crystal	symmetry	case	functional	calculated band gap [eV]	expt.
ordered ZnAlSi0.5Ge0.5O4F	#5	-	GGA-PBEsol	3.3	-
La2TiZnTa2O2	P-4m2	-	vdW-DF-cx	0.0	-
ordered Hf0.5Ti0.5O2	#113	(001)-plane biaxial strain: +1.6%, cell clamped out of plane	HSE	3.9	Hf0.5Ti0.5O2 (orthorhombic, Pbcn): optical gap = 3.42 eV (film, as deposited, indirect allowed transition, XPS Hf:Ti 0.48:0.52, optical absorption)
ordered Sn0.5Si1.5GeC	#8	at 3 GPa	WC	0.0	-
alpha-CO	-	-	GAM	6.1	-
NiPtCo2N	#123	at 10 GPa	LDA	0.0	-
AlMn3B4	#47	(001)-plane biaxial strain: +2%, cell clamped out of plane	GGA-PBEsol	0.0	-
C10H10Cl2CdN6O2	#2	-	rVV10	2.4	-
ordered Cd0.4Hg0.4Zn0.2Se0.6S0.4	#8	+2% isotropic strain within the (100) plane	r²SCAN	0.5	-
ordered PbS0.5Te0.5	#70	I41/amd-ordered	r2SCAN+rVV10	0.6	-
In3AgAu2Y2Ca	#38	-	BEEF-vdW	0.0	-
CdHg3MgTe5	R3m	at 3 GPa	HSE	0.7	-
SnTa2S6	#1	P1-ordered	HSE06+D3(BJ)	0.6	-
monoclinic In2Ge2O7	-	-3.6% isotropic strain within the (100) plane	GGA-PBEsol	2.0	unstrained In2Ge2O7 (C2/m): band gap = 4.43 eV
GaVF3	#221	-	MS1	0.3	-
Zr2LaNaO6	#146	-	HSE	5.6	-